reaction Co(EtCp)2* → Co(cyclo[C(CHCH3)CHCHCHCH])(EtCp)* + H* on Si-terminated CoSi2(111) precovered with 4.7 I per nm², cell cross-section 1.49 nm^2 by r2SCAN+rVV10//rev-vdW-DF2 (remark: the same calculation in rev-vdW-DF2 missed its lab check on clean surfaces' barriers; includes a transfer of charge that depends on the cell, and is probably overstated) -> barrier height from the adsorbed reactant to the transition state 1.15 eV
non-crystalline Ga-Zn oxide of metal composition Ga:Zn = 1:5, Zn atom (bonded to 4 O at 1.89 to 2.03 Å), no defects, quench #6 by LAK on r2SCAN geometries (remark: such values missed their lab check; a learned potential made the glass) -> zinc-67 quadrupolar coupling C_Q -22.1 MHz
amorphous HfO2 on amorphous SiO2, O atom (bonded to 1 H at 0.96 Å and 3 Hf at 2.21 to 2.62 Å; bonded to the added H; 1.7 Å into the amorphous HfO2 from the interface) at an O vacancy with added H (charge +3; 0.9 Å into the amorphous HfO2 from the interface) in a stack by PBEsol ΔSCF on HSE06 geometries (remark: atoms' shifts narrowly missed their lab check; one small model of the interface; includes a wider rearrangement of the stack; atoms move off their sites; the passivant doesn't stay bonded at the defect) -> E<sub>B</sub> − ⟨E<sub>B</sub>⟩ for O 1s (average taken inside the amorphous HfO<sub>2</sub> without the defect) 1.89 eV, ΔE<sub>init</sub>(O 1s) relative to the mean binding energy inside defect-free a-HfO<sub>2</sub> 1.07 eV, O 1s final-state shift, referenced to the mean peak position in the interior of the pristine amorphous HfO<sub>2</sub> 0.82 eV
Ga<sub>2</sub>O<sub>3</sub> in the amorphous phase, Ga atom (bonded to 5 O; 3.23 Å from the defect) at interstitial H (charge +1; as a hydroxyl; nearest metals Ga at 2.4 Å, Ga at 2.5 Å, Ga at 3.0 Å, Ga at 3.1 Å and Ga at 3.2 Å) by r²SCAN (remark: such values missed their lab check; a learned potential made the glass) -> ⁷¹Ga NMR quadrupolar coupling parameter C_Q -7.7 MHz, electric field gradient asymmetry parameter 0.85